| Compound | System | Method | Remark | Result |
|---|---|---|---|---|
| amorphous Al<sub>2</sub>O<sub>3</sub> film surface with an areal OH density of 7.2/nm² | reaction O-H* + MoCp2H2 → O-MoH2(C5H5)* + CpH (MoCp2H2 = bis(cyclopentadienyl)dihydridomolybdenum) at a full inhibitor layer of aniline (bound by aniline + OH* → C6H6N* + H2O; 4.5 per nm²), less one molecule per cell,, 1.11 nm² periodic slab model | r2SCAN+rVV10 | not checked against measurements; from a constrained structure, not a true saddle; one patch of a glass that a learned potential made; the slab has a lower form | transition-state energy (relative to the separated reactants) 5.53 eV; activation barrier (from the adsorbed state) 6.21 eV; shift of the transition-state energy by the inhibitor (inhibited less uninhibited surface, each at its best site) 4.92 eV |
| clean Pt(111) surface | reaction [C4H9S]* + Hf(NMe2)4 → NMe2* + [C4H9S]Hf(NMe2)3 (Hf(NMe2)4 = tetrakis(dimethylamido)hafnium) at a full inhibitor layer of butanethiol (bound by BuSH → C4H9S* + ½ H2; 5.4 per nm²), less one molecule per cell,, 1.67 nm² periodic slab model | optB88-vdW//r2SCAN+rVV10 | not checked against measurements; a surface atom is drawn up, over an unknown barrier; from a constrained structure, not a true saddle | transition-state energy (relative to the separated reactants) 1.79 eV; activation barrier (from the adsorbed state) 2.97 eV |
| clean Mo(110) surface | reaction [C5H7O2]* + Mo(CO)6 → [C5H7O2]Mo(CO)5* + CO at a full inhibitor layer of acetylacetone (enol) (bound by Hacac → C5H7O2* + ½ H2; 3.3 per nm²), 1.54 nm² periodic slab model | r2SCAN+rVV10 | not checked against measurements; an unconfirmed saddle | transition-state energy (relative to the separated reactants) 1.85 eV; activation barrier (from the adsorbed state) 2.31 eV |
| β-Si3N4(0001) with 6.0 NH2 and 6.0 NH per nm² | reaction N-H* + HfBr4 → N-HfBr3* + HBr (first ligand exchange), 1.50 nm² cell | r2SCAN+rVV10 | this method missed its lab check on barriers; a lower path may exist | transition-state energy (relative to the separated reactants) -0.49 eV; reverse barrier (from an intermediate) 0.68 eV |
| amorphous SiO2 | reaction Si-O + H2S → Si-SH + H-O of one molecule with one Si-O bond, at one 1.62 Å bond picked as typical, with the attacked Si bonded to 4 O, and the leaving O to 2 Si at an angle of 128° to the bond | rev-vdW-DF2 on r2SCAN+rVV10 geometries | barely checked against measurements; a learned potential made the glass; probably about 0.2 eV too low, to judge by coupled cluster on molecules | transition-state energy (relative to the free gas and the empty glass) 1.84 eV; activation barrier (from the molecule's lowest state beside the bond) 1.26 eV |
| clean Ru(0001) surface | reaction Hf(NMe2)4 → Hf(NMe2)3* + NMe2* (Hf(NMe2)4 = tetrakis(dimethylamido)hafnium) at a full inhibitor layer of 1-hexyne (bound by BuCCH → C6H9* + ½ H2; 6.3 per nm²), 1.57 nm² periodic slab model | r2SCAN+rVV10 | not checked against measurements; a structure isn't fully relaxed; a surface atom is drawn up, over an unknown barrier; from a constrained structure, not a true saddle | transition-state energy (relative to the separated reactants) 7.81 eV; activation barrier (from the adsorbed state) 8.46 eV; shift of the transition-state energy by the inhibitor (inhibited less uninhibited surface, each at its best site) 11.01 eV |
| clean W(110) surface | reaction [CH3O3S]* + Hf(NMe2)4 → NMe2* + [CH3O3S]Hf(NMe2)3* (Hf(NMe2)4 = tetrakis(dimethylamido)hafnium) at a full inhibitor layer of methanesulfonic acid (bound by MeSO3H → CH3SO3* + ½ H2; 6.1 per nm²), less one molecule per cell,, 1.48 nm² periodic slab model | rev-vdW-DF2//r2SCAN+rVV10 | not checked against measurements; a lower path may exist; an unconfirmed saddle | transition-state energy (relative to the separated reactants) 1.82 eV |
| clean Cu(111) surface | reaction [C4H9S]* + Hf(OtBu)4 → OtBu* + [C4H9S]Hf(OtBu)3* (Hf(OtBu)4 = tetrakis(tert-butoxo)hafnium) at a full inhibitor layer of butanethiol (bound by BuSH → C4H9S* + ½ H2; 6.1 per nm²), less one molecule per cell,, 1.48 nm² periodic slab model | optB88-vdW//r2SCAN+rVV10 | not checked against measurements; a higher saddle may lie on the way; a surface atom is drawn up, over an unknown barrier; an inhibitor lifts off the surface, over an unknown barrier; an unconfirmed saddle | transition-state energy (relative to the separated reactants) 1.19 eV; activation barrier (from the adsorbed state) 2.42 eV |